monoclinic Bi2Sr2O2S3 [No. 12] was studied in MACE-MPA-0 (machine-learned potential), where its bulk modulus B_0 equals 35 GPa.